Computed values

With ωB97X-D3(BJ), we obtain for the product complex of the gas-phase ligand exchange Hf(N(CH3)2)4 + AlI3 → Hf(N(CH3)2)3I + Al(N(CH3)2)I2 (singlet state) a Hf-N internuclear distance for the bond broken in going from reactants to products of 2.36 Å, a Mayer bond index of the Hf-N bond that the reaction cleaves of 0.49, an Al-I internuclear distance for the bond broken in going from reactants to products of 5.20 Å, a Mayer bond index of the Al-I bond that the reaction cleaves of 0.00, a distance between the Hf and I atoms that become bonded in the reaction of 2.78 Å and a Mayer bond order of the new Hf–I bond made by the reaction of 1.06.
Calculations on the transition state of the gas-phase protolysis Hf(N(CH3)2)4 + N2H4 → Hf(N(CH3)2)3(NH2NH) + HN(CH3)2 (on the singlet potential energy surface) with ωB97X-D3(BJ) yield an interatomic distance R(Hf-N) of the cleaving bond of 2.28 Å, a Mayer bond order (MBO) of the Hf–N bond being broken of 0.55, an interatomic distance R(H-N) of the cleaving bond of 1.22 Å, a Mayer bond order (MBO) of the H–N bond being broken of 0.53, a Hf···N separation in the nascent bond of 2.35 Å and a MBO(Hf···N) for the bond being formed of 0.73.
Calculations on the second transition state in the aqueous cleavage of the Hf-N bond of HfF3-NHHf(OH)3 (a cluster model of the oxidised surface of a nitride of Hf) by F⁻ (3 further explicit waters, etchant at 1 mol/L, a path on which the metal first binds the new group; at this point: Hf-N breaks) with B3LYP-D4/C-PCM yield an interatomic distance r(Hf-N) for the bond to the departing group of 3.446 Å and an unsigned wavenumber of the imaginary mode of 72 cm⁻¹.